[PBEsol] D022 NbPd3 [I4/mmm], +3.6% shear strain between [001] and [110] (remark: doubtful: the differences between the cells may be largely numerical noise or rounding): isotropically averaged Drude plasma energy = 4.429 eV, direction-averaged resistivity scaling figure of merit (ρ0λ) = 13.39 10⁻¹⁶ Ω m²
[PBEsol] NaTl-type LiGa: isotropically averaged Drude plasma energy = 2.840 eV, direction-averaged resistivity scaling figure of merit (ρ0λ) = 42.18 10⁻¹⁶ Ω m²
[r2SCAN] rhombohedral Sb [R-3m], -2% biaxial strain in the (0001) plane: isotropically averaged Drude plasma energy = 2.461 eV, in-plane Drude plasma frequency = 2.506 eV, free-carrier plasma energy in the c direction = 2.369 eV, direction-averaged resistivity scaling figure of merit (ρ0λ) = 60.56 10⁻¹⁶ Ω m², ρλ perpendicular to the c-axis = 62.48 10⁻¹⁶ Ω m², out-of-plane (c-axis) ρλ product = 57.04 10⁻¹⁶ Ω m²
[r2SCAN] VH2 [Fm-3m], on the lattice of NbH2 (remark: doubtful): isotropically averaged Drude plasma energy = 4.462 eV, direction-averaged resistivity scaling figure of merit (ρ0λ) = 9.643 10⁻¹⁶ Ω m²
[PBEsol] D022 NbAl3 (remark: doubtful): isotropically averaged Drude plasma energy = 1.640 eV, in-plane Drude plasma frequency = 1.588 eV, free-carrier plasma energy in the c direction = 1.740 eV, out-of-plane (c-axis) ρλ product = 65.89 10⁻¹⁶ Ω m²
[PBEsol] TiSb2 [I4/mcm], +1.5% biaxial strain in the (001) plane: isotropically averaged Drude plasma energy = 1.642 eV, in-plane Drude plasma frequency = 1.512 eV, free-carrier plasma energy in the c direction = 1.875 eV, direction-averaged resistivity scaling figure of merit (ρ0λ) = 66.11 10⁻¹⁶ Ω m², ρλ perpendicular to the c-axis = 82.88 10⁻¹⁶ Ω m², out-of-plane (c-axis) ρλ product = 47.06 10⁻¹⁶ Ω m²
[PBEsol] D022 TiAl3 (remark: doubtful): isotropically averaged Drude plasma energy = 4.245 eV, in-plane Drude plasma frequency = 4.371 eV, free-carrier plasma energy in the c direction = 3.980 eV, out-of-plane (c-axis) ρλ product = 15.16 10⁻¹⁶ Ω m²
[r2SCAN] B1 ScAs: isotropically averaged Drude plasma energy = 2.588 eV, direction-averaged resistivity scaling figure of merit (ρ0λ) = 52.82 10⁻¹⁶ Ω m², polycrystalline Poisson's ratio ν (Hill average) = 0.226, polycrystalline P-wave velocity = 5.997 km s⁻¹, polycrystalline transverse sound velocity = 3.568 km s⁻¹, θD^el = 429.6 K
[PBEsol] LuAuGe [P63mc], at 4 GPa: isotropically averaged Drude plasma energy = 1.854 eV, in-plane Drude plasma frequency = 2.030 eV, free-carrier plasma energy in the c direction = 1.438 eV, direction-averaged resistivity scaling figure of merit (ρ0λ) = 70.10 10⁻¹⁶ Ω m², ρλ perpendicular to the c-axis = 60.88 10⁻¹⁶ Ω m², out-of-plane (c-axis) ρλ product = 100.5 10⁻¹⁶ Ω m²
[PBEsol] Ag2Ga3 [P-3m1]: isotropically averaged Drude plasma energy = 7.835 eV, in-plane Drude plasma frequency = 7.651 eV, free-carrier plasma energy in the c direction = 8.192 eV, direction-averaged resistivity scaling figure of merit (ρ0λ) = 9.101 10⁻¹⁶ Ω m², ρλ perpendicular to the c-axis = 9.604 10⁻¹⁶ Ω m², out-of-plane (c-axis) ρλ product = 8.238 10⁻¹⁶ Ω m²